transition-state theory on HSE06-D3(BJ)//r2SCAN+rVV10 run on non-crystalline Ta2O5 with 4.7 surface OH groups per square nanometer, reaction [C2H5O]* + MoCl5 → Cl* + [C2H5O]MoCl4 at a full inhibitor layer of ethanol (bound by EtOH + OH* → C2H5O* + H2O; 4.7 per nm²), less one molecule per cell,, surface cell area 1.27 nm², p = 10 Pa (remark: not checked against measurements; from a constrained structure, not a true saddle; in the adsorbed product the ligand only bridges to the surface; one patch of a glass that a learned potential made; the slab has a lower form; the top may be a constrained point on the way into the layer; with estimated vibrations) finished: log10 of the rate constant of the reverse reaction in s⁻¹ at 400 °C = 6.0
r2SCAN meta-GGA run on 4H-SiC (P63mc), Zn on Si's site, 4H polytype, charge -2, on the Si site with 4 C at 1.89 to 1.90 Å, atom: C with 3 Si at 1.82 Å and 1 Zn at 2.03 Å, 2.0 Å from the defect finished: QTAIM atomic charge of C in the ground state = -2.62 e, change in C Bader charge relative to the perfect crystal = 0.15 e
PBE0-D3(BJ)//ωB97X-D3(BJ) run on gas-phase abstraction Ru(C2H5)Cp(CO)2 + NH2 → Ru(C2H4)Cp(CO)2 + NH3 (remark: the same calculation in ωB97M-V missed its lab check on transition metals' reaction enthalpies) finished: reaction enthalpy ΔH_r (298 K) = -67.2 kJ/mol
r2SCAN-D4//ωB97X-D3(BJ) run on electron-induced dipolar dissociation of gaseous MoO2HCl into Cl⁻ and rearranged MoO2H⁺ (remark: not checked against measurements) finished: minimum energy thermochemically required for the reaction at 0 K = 9.34 eV